Computed values

r2SCAN+D3(BJ) run on Nb3VO10 in Pm finished: maximum zone-centre phonon frequency ω_max of the modelled cell = 998.7 1/cm
GGA-PBEsol run on Cd2Rb2H4ClF in I4/mmm, tetragonal finished: atomic volume = 17.5 A^3/atom
r²SCAN run on half-Heusler CoTiAs, under 4 GPa finished: lowest ω_opt(Γ) (< 0 if imaginary) = 265.0 1/cm, mean κ_lat (T = 300 K) = 37.75 W/m·K, isotopically pure lattice thermal conductivity κ_pure at 300 K, averaged over x, y and z = 38.80 W/m·K
r²SCAN run on indium gallium aluminum phosphide (InGaAl3P5) in Imm2, orthorhombic, under biaxial strain of +1% in the (001) plane finished: atomic volume = 21.7 A^3/atom
PET-OMat-S (machine-learned potential) run on Au4Cu2Ga in I4/mmm (remark: doubtful: it relaxed to a cell whose proportions differ from the given one's by over 8%) finished: C11 = 111.8 GPa, C12 = 117.6 GPa, C13 = 114.2 GPa, C33 = 119.5 GPa, C44 = 54.65 GPa
HISS run on TiPd2Sn intermetallic in P4/mmm, tetragonal finished: calculated bandgap = 0.00 eV
r²SCAN run on copper cadmium zinc telluride (Cu3CdZn2Te6) in P3m1, trigonal (remark: without LO-TO splitting) finished: highest Γ-point phonon frequency = 191 1/cm
mBEEF run on TiSi3C4 in Amm2, orthorhombic, under biaxial strain of -2% in the (001) plane finished: atomic volume = 10.7 A^3/atom
r²SCAN run on barium silver gold selenide (BaAgAuSe2) in Cmme, orthorhombic, lattice fixed to that of BaAgAuS2 finished: calculated minimum direct energy gap = 0.924 eV
GGA-PBEsol run on In5P4As in Imm2, orthorhombic finished: B0 = 64 GPa
LDA run on Fe2PtPd in P4/mmm, +0.8% biaxial strain in the (001) plane finished: average DOS within approximately ±0.2 eV of the Fermi level = 0.726 states/eV per atom, average electron speed at the Fermi level = 4.105 10⁵ m/s, spin polarization near the Fermi level = -29.84 %, max. atomic spin moment ms = 2.721 μB, strain energy Es = 1.474 meV atom⁻¹, mean in-plane stress (negative in compression) = 2.323 GPa
GGA-PBEsol run on AgInSnTe4 in I-4 finished: VRH shear modulus G = 14.95 GPa, E_VRH = 38.15 GPa, C11 = 40.40 GPa, C12 = 22.36 GPa, C13 = 22.18 GPa, C33 = 41.11 GPa
BLYP run on NiCu2Si in I4/mmm finished: atomic volume = 12.3 A^3/atom
r²SCAN run on InLiRbCsH6 in P3m1, trigonal, ε_biax = +1.6% in the (0001) plane, all other strains zero finished: average nearest-neighbor distance = 2.211 Å, minimum first-shell coordination distance d_min of Li = 2.055 Å, longest Li–X distance (X = first-shell neighbor) = 2.058 Å
GGA-PBEsol run on In2Cu2S3Te in C2, monoclinic finished: ΔHf = -0.42 eV atom⁻¹
vdW-DF3-opt2 run on calcium magnesium phosphide (CaMg5P4) in P-3m1, trigonal finished: ΔHf = -0.86 eV atom⁻¹